The reaction Sc* + F* + Htfac(g) → Sc(tfac)* + HF(g) (tfac = trifluoroacetylacetonate) at a top Sc atom (originally bonded to 5 F) on ScF3(100) at its fivefold site (1.62 nm² cell) was studied in RPBE//r2SCAN+rVV10 (remark: not checked against measurements; includes a rearrangement of the surface), where its ligand-uptake reaction energy equals 0.16 eV.
The reaction GaBr* + F* + HBr(g) → GaBr2* + HF(g) at a top Ga atom (originally bonded to 6 F) on sixfold-coordinated site on GaF3(01-12) (simulation cell with a 2.01 nm² cross-section parallel to the surface) was studied in ωB97M-V//r2SCAN+rVV10 (remark: not checked against measurements; a state may be metastable), where its ligand-uptake reaction energy equals 0.02 eV.
The reaction Al(NMe2)* + F* + Ga(NMe2)3(g) → Al(NMe2)2* + GaF(NMe2)2(g) at a top Al atom (originally bonded to 5 F) on α-AlF3(11-20) surface (simulation cell with a 1.39 nm² cross-section parallel to the surface) was studied in ωB97M-V//r2SCAN+rVV10 (remark: not checked against measurements; a state may be metastable), where its ligand-uptake reaction energy equals 0.19 eV.
Within HSE06-D3(BJ)//r2SCAN+rVV10, the reaction HfCl* + F* + HCl(g) → HfCl2* + HF(g) at a top Hf atom (originally bonded to 6 F; already out on the surface, 6.3 Å from its lattice site) on fluorinated monoclinic HfO2(-111), with 18.3 F per nm² (in a rebuilt form of the surface, 1.31 nm² cell) (remark: not checked against measurements; the surface has many rebuilt forms, and lower ones may exist; the surface is metastable, as it has a lower form) is found to have a ligand-uptake reaction energy of 0.15 eV.
The reaction Hf(THF)* + THF(g) → Hf(THF)2* at a top Hf atom (originally bonded to 6 F) on (100)-oriented HfF4 surface (simulation cell with a 1.52 nm² cross-section parallel to the surface) was studied in RPBE//r2SCAN+rVV10 (remark: not checked against measurements), where its ligand-uptake reaction energy equals 0.39 eV.
The reaction Sn(NH3)* + NH3(g) → Sn(NH3)2* at a top Sn atom (originally bonded to 5 O and 1 F) on fluorinated rutile SnO2(110), with 9.3 F per nm² (1.29 nm² cell) was studied in rev-vdW-DF2//r2SCAN+rVV10 (remark: not checked against measurements; a state may be metastable; sensitive to the slab's thickness), where its ligand-uptake reaction energy equals 0.46 eV.
The reaction Ga* + Cl* + HCOOH(g) → Ga(HCOO)* + HCl(g) at a top Ga atom (originally bonded to 3 N and 2 Cl) on GaN(0001) with Cl:Ga(top) = 3:4 (simulation cell with a 1.05 nm² cross-section parallel to the surface) was studied in rev-vdW-DF2//r2SCAN+rVV10 (remark: not checked against measurements; the polar slab has an unscreened field), where its ligand-uptake reaction energy equals -0.44 eV.
Within rev-vdW-DF2//r2SCAN+rVV10, the reaction ZrI2* + F* + HI(g) → ZrI3* + HF(g) at a top Zr atom (originally bonded to 6 F) on β-ZrF4(-111) (1.80 nm² cell) (remark: not checked against measurements) is found to have a ligand-uptake reaction energy of 0.60 eV.
The reaction Y(OCH3)2* + CH3OH(g) → Y(OCH3)3* + H* (on O) at a top Y atom (originally bonded to 5 O) on adsorbate-free Y2O3(111) (bixbyite) (simulation cell with a 1.94 nm² cross-section parallel to the surface) was studied in RPBE//r2SCAN+rVV10 (remark: not checked against measurements), where its ligand-uptake reaction energy equals -0.81 eV.
Within ωB97M-V//r2SCAN+rVV10, the reaction Ga* + Hacnac(g) → Ga(acnac)* + H* (on O) (acnac = 4-iminopent-2-en-2-olate) at a top Ga atom (originally bonded to 3 O) on bare β-Ga2O3(010) (1.37 nm² cell) (remark: not checked against measurements; the surface is metastable, as it has a lower form) is found to have a ligand-uptake reaction energy of -4.01 eV.
The reaction Mn* + Cl* + C2H6(g) → Mn(C2H5)* + HCl(g) at a top Mn atom (originally bonded to 5 Cl) on (10-14)-oriented MnCl2 surface (simulation cell with a 1.58 nm² cross-section parallel to the surface) was studied in r2SCAN+rVV10 (remark: not checked against measurements), where its ligand-uptake reaction energy equals 2.74 eV.